Simulation summary

Formula; Symmetry; Case; Theory; Cell parameter a [Å]; Lattice parameter c [Å]; Crystal density [g/cm³]; Average nearest-neighbor distance ⟨dNN⟩ [Å]; Minimum first-shell coordination distance d_min of Ca [Å]; Maximum first-shell Ca–neighbour separation r_max [Å]
RuCaBa2Se6; I4/m; (001) in-plane biaxial strain of -1.2%; r²SCAN; 6.686; 12.15; 5.439; 2.723; 2.773; 2.773